First-principles data

We ran r2SCAN+rVV10 on the magnesium nickel boride MgNi2B2 (I4/mmm) and found that its enthalpy of formation is -0.3 eV per atom.